Computed values

Task: estimate the r2SCAN+rVV10 with HSE06 band edges result for tetragonal Sr3SiO5(101) contacted by orthorhombic TiSi(001) (remark: this method failed a lab check: a barrier's change between two metals on one substrate).
Answer: E_c − E_F at the interface 1.78 eV and E_F − E_v at the interface 3.83 eV